## Mg3ZnSe3S [P4/mmm]
PBEsol results
remark: doubtful: the cell and its end members may not have kept one structure
energy relative to the composition-weighted average of Mg3ZnS4 and Mg3ZnSe4 in their Pm-3m forms: 18.98 meV/atom

## Mg3 S2 Se2 Zn1 [P4/mmm, tetragonal]
PBE results
remark: doubtful: it includes the strain energy of another functional's geometry
energy relative to the composition-weighted average of Mg3ZnS4 and Mg3ZnSe4 in their Pm-3m forms: 14.01 meV/atom